Simulation summary

PET-OMat-S+D3(BJ) (machine-learned potential) run on C9H10P2 [P21, No. 4] (remark: doubtful: it relaxed to a cell whose proportions differ from the given one's by over 8%) finished: volume = 11.1 Å³/atom
LDA run on Au3BiInSn [R3, No. 146] (remark: doubtful: it includes the strain energy of another functional's geometry) finished: energy of formation = -0.06 eV/atom